Calculations on Cu4Te2SeF (I-42m, no. 121) with r2SCAN yield a magnetic moment per atom of 0.00 μB per atom.
With r2SCAN, we obtain for PdTa4 (I4/mmm, no. 139) a magnetic moment per atom of 0.00 μB per atom.
Calculations on Hf9ScN12 (C2/m, no. 12) with r2SCAN yield a magnetic moment per atom of 0.00 μB per atom.
With r2SCAN, we obtain for Al2AcPrO6 (R32, no. 155) (remark: 4f moments left out) a magnetic moment per atom of 0.00 μB per atom.
Calculations on Cr3Tl2O12 (Pbcn, no. 60) with r2SCAN+U yield a magnetic moment per atom of 0.00 μB per atom.
With r2SCAN, we obtain for perovskite SnCdO3 a magnetic moment per atom of 0.00 μB per atom.
With r2SCAN+D4, we obtain for Al2GaSe3 (P-3, no. 147) a magnetic moment per atom of 0.00 μB per atom.
With r2SCAN, we obtain for InSc2Ge2 (P4/mbm, no. 127) a magnetic moment per atom of 0.00 μB per atom.